Computed values

amorphous GeS2, reaction Ge-S + HBr → Ge-Br + H-S of one molecule with one Ge-S bond, at one 2.27 Å bond picked as typical, with the attacked Ge bonded to 4 S, and the leaving S to 2 Ge at an angle of 82° to the bond, with the molecule beside it, before it reacts by r2SCAN+rVV10 (remark: a learned potential made the glass) → distance of the departing sulfur atom from the attacked germanium atom 2.26 Å, r(Ge_attacked–Br_molecule) 4.10 Å, distance between the Br of the molecule and the transferred H 1.49 Å, distance between the leaving-group sulfur and the transferring hydrogen 3.48 Å